Crystal & Symmetry & System & Functional & Remark & Result \\
\hline
Ca₂HfTi₃Ir₄ & C222, No. 21 & - & MACE-MPA-0 (machine-learned potential) & - & arithmetic mean of the Voigt and Reuss shear moduli 32.37 GPa; Young's modulus E in the Hill approximation 88.53 GPa; Hill-averaged Poisson ratio 0.367; longitudinal wave speed cL in a polycrystal 4.014 km/s; transverse elastic wave velocity in the polycrystal 1.838 km/s; θD^el 226.1 K \\
C₁₂H₁₀Cl₂HgN₂O₄ & P1̄, No. 2 & - & rVV10 & doubtful & mh* (harmonic average over directions) 2.325 m_0 \\
Ti₃Sn₅ & Pmmm, No. 47 & - & DFT-PBEsol & - & DOS near EF (about ±0.2 eV) 0.643 states/eV per atom \\
NbMnNi2 & I4/mmm & on the lattice of MoMnNi2 & PBEsol+DMFT & - & computed electronic band gap 0.00 eV \\
TiPtSi & P6̄2m, No. 189 & - & r2SCAN+rVV10 & - & volume 14.7 Å^3/atom \\
Fr₂NiH₄ & I4/mmm, No. 139 & - & DFT-PBEsol & - & arithmetic mean of the Voigt and Reuss shear moduli 5.07 GPa; Young's modulus E in the Hill approximation 13.49 GPa; C11 16.11 GPa; C12 11.07 GPa; C13 9.99 GPa \\
LaYTa₂O₈ & C2, No. 5 & - & DFT-r2SCAN & - & ΔHf -3.57 eV atom⁻¹ \\
FeCo8 & I4/mmm & +2% uniaxial strain along [100] & DFT (LDA) & - & magnetic moment 1.64 Bohr magnetons per atom \\